Computed values

Compound	Space group	Case	Functional	Enthalpy of formation [eV/atom]	lab value
YZr3N4	Pm-3m, No. 221	-	r²SCAN+rVV10	-2.0	-
CaGaN	P4/nmm	-	r²SCAN+rVV10	-0.9	-
MnPd14Sb	P4/mmm, No. 123	-	r2SCAN	-0.2	-
V40C17	P-1, No. 2	nonmagnetic calculation	r2SCAN	-0.5	-
Ba11In6O3	I4/mcm, No. 140	-	r²SCAN+rVV10	-1.2	-
La2Rh3Bi2	I213	-	r2SCAN	-0.8	-
Ca3La3Pt4	Amm2, No. 38	-	r²SCAN+rVV10	-1.0	-
LiGe3P3	Pbam, No. 55	-	r2SCAN	-0.2	-
CaSiO3	P2_1/c, No. 14	-	r2SCAN	-3.2	CaSiO3 (phase not stated): formation enthalpy -1634 kJ/mol
YBiTe3	R-3m, No. 166	-	r²SCAN+rVV10	-0.9	-
Ta6MoFe	I4/mmm, No. 139	-	r2SCAN	-0.1	-
LuHg5	Cmmm, No. 65	-	r2SCAN	-0.2	-
LaSn2	Cmmm, No. 65	-	r2SCAN	-0.7	-
TbTiP	P4/nmm, No. 129	-	r2SCAN	-1.2	-
LiPdAu2O4	C2/m, No. 12	-	r2SCAN	-0.7	-
Ni25Si9C	P3, No. 143	nonmagnetic calculation	r2SCAN	-0.4	-
Cs2SeS	P21/c	-	r²SCAN+rVV10	-1.1	-
CuNb4Te2Se6	C2/m	-	r2SCAN	-0.8	-
ordered ZnTe0.25S0.75	P-43m, No. 215	-	r²SCAN+rVV10	-0.8	-
Y3AsTe2	I4/mmm, No. 139	-	r2SCAN	-1.7	-
Cu2MgSiTe4	I-4	-	r²SCAN+rVV10	-0.3	-
LiAu3Ga3	R3m, No. 160	-	r2SCAN	-0.3	-
Zr2CN	P4/mmm, No. 123	-	r2SCAN	-1.5	-
CsCdP	P6_3/mmc, No. 194	-	r2SCAN	-0.5	-
V4P3	Cmcm, No. 63	-	r2SCAN	-0.9	-
Tb2GaSe	Cmcm, No. 63	-	r2SCAN	-1.4	-
2H-CdI2	-	-	r²SCAN+rVV10	-0.7	formation enthalpy -0.6934 eV/atom (α (C6), 298 K)
GeAs2Se4	R-3m	-	optB86b-vdW	-0.2	-
PtBiSb	P2_13, No. 198	-	r2SCAN	-0.4	-
WN2	Fd-3m	-	r2SCAN	-0.3	-
Na3Mg4InSi8O22F2	P1, No. 1	-	r2SCAN	-3.0	-
Ti2V4O9	P-3c1, No. 165	-	r²SCAN+U+rVV10	-2.8	-